Calculated properties

compound & system & theory & distance from the Ag atom to its nearest neighbour, C (charge +1) [Å] & displacement of the Ag atom from the lattice site (charge +1) [Å] & distance from the Ag atom to its nearest neighbour, C (charge 0) [Å] & displacement of the Ag atom from the lattice site (charge 0) [Å] & distance from the Ag atom to its nearest neighbour, C (charge -1) [Å] & displacement of the Ag atom from the lattice site (charge -1) [Å] \\
\hline
3C-SiC & point defect Ag_Si & DFT-HSE06 & 2.13 & 0.01 & 2.14 & 0.01 & 2.12 & 0.04 \\